Computed values

Q: What does r2SCAN with HSE06 band edges give for Br_P in zinc-blende BP [F-43m] (remark: unreliable, as a larger cell changes the relaxation energy greatly)?
A: The lattice relaxation energy for electron capture by the +2 charge state is 0.18 eV and the average vibrational quantum for electron capture by a centre of charge +2 is 69 meV.